Simulation summary

compound	symmetry	system	method	result
Cu9AuPt2	No. 123	neutral Pt on the Cu site (site 4 of 4), 48-atom cell	r2SCAN meta-GGA	mean outward shift of the defect site's first shell of neighbours 0.039 Å; largest shift of a host atom 0.090 Å
Zn3MgGe2O8	No. 166	-	vdW-DF-C09	theoretical band gap 1.49 eV